compound & space group & case & functional & remark & result \\
\hline
Rh3Ga2Al2 & R-3m, no. 166 & - & DFT-PBEsol & - & calculated bandgap 0.00 eV \\
Sr2Pd2Ga & Fdd2, no. 43 & - & PET-OMAD-S (machine-learned potential) & without LO-TO splitting & ω_max(Γ) 219 cm-1 \\
ordered FeAsTe0.25Se0.75 & P1, no. 1 & - & DFT-r2SCAN & - & average distance from Se to its 4 nearest neighbors 2.486 Å \\
CoCuAl2(110) slab & Fm-3m, no. 225 & 6.1 Å thick layer & DFT-r2SCAN & - & average DOS within approximately ±0.2 eV of the Fermi level 0.569 states/eV per atom \\
Y3TaO7 & Cmcm & Hf substituting for Ta, 1 in 4 & DFT-PBEsol & - & energy of substitution 0.98 eV \\
ordered Hg0.25Mg0.5Cd0.25Te & Cm, no. 8 & - & DFT-HSE06 & doubtful: it includes the strain energy of another functional's geometry & formation energy referenced to the R3m phases of HgCd3Te4 and HgMg3Te4 1.146 meV per atom \\
Pd7Au6Sn3 & P4/mmm, no. 123 & neutral Sn vacancy defect (v_{Sn}) (next to 4 Au and 8 Pd), 32-atom supercell & DFT-PBEsol & - & average DOS within approximately ±0.4 eV of the Fermi level 0.352 states/eV per atom \\
Cu6ZnGa & P-6m2, no. 187 & Pd replacing Cu (Pd_{Cu}) (site 1 of 2), on 1 of 18 sublattice sites & AM05 & doubtful: it includes the strain energy of another functional's geometry & energy of substitution -0.64 eV \\
Ga3AlBAs5 & Imm2, no. 44 & Sn replacing Al (Sn_{Al}), on 1 of 5 sublattice sites & DFT-PBEsol & - & energy of substitution 1.40 eV \\
Sc4AsTe4 & C2/m, no. 12 & neutral Te vacancy defect (v_{Te}) (4-fold site), 27-atom supercell & DFT (LDA) & - & average DOS within approximately ±0.4 eV of the Fermi level 0.498 states/eV per atom \\
V2MoFe(110) slab & Fm-3m, no. 225 & 4.1 Å thick layer & DFT-r2SCAN & - & average DOS within approximately ±0.2 eV of the Fermi level 1.188 states/eV per atom \\
BaFe2Si2 & I4/mmm & (101) surface, 7.6 Å film & DFT-HSE06 & - & calculated bandgap 0.00 eV \\
H3OBr & R3m, no. 160 & 2D sheet, 2-layer slab & rVV10 & - & cleavage energy 0.26 J/m^2 \\
TiV2C2 & - & (11-20)-oriented film, approximately 7 Å thick, indexed in the unit cell of the ordered structure & HISS & - & electron work function 3.41 eV \\
SrMg2Pt(11-20) slab & R3m, no. 160 & 11.5 Å thick layer & DFT-r2SCAN & - & average nearest-neighbor distance 2.770 Å; slab thickness d between the centres of the outermost atoms 9.732 Å; shortest interatomic distance 2.556 Å \\
LaAgOSe & P4/nmm, no. 129 & - & DFT (LDA) & doubtful: it includes the strain energy of another functional's geometry & E_f -2.14 eV per atom \\